compound; symmetry; method; result; measured
Sc7As3; I4/mcm; r²SCAN; "density 4.29 g/cm³; signed distance to the hull of all other phases (positive above) -1 meV atom⁻¹; cohesive energy per atom 4.68 eV per atom; DOS(E_F) 0.71 per eV per atom"; density = 4.31 g/cm³ (tetragonal, X-ray density, X-ray diffraction)
yttrium scandium oxide (YSc3O6); Ia-3; r²SCAN; "density 4.21 g/cm³; signed distance to the hull of all other phases (positive above) 33 meV atom⁻¹; cohesive energy per atom 7.15 eV per atom"; -
defect chalcopyrite CdIn2Se4; I-4; r²SCAN+rVV10; mean atomic volume 28.6 Å^3/atom; -
strontium cadmium vanadium oxide (Sr11CdV24O72); Pm; r²SCAN; net magnetization 0.00 μ_B/atom; -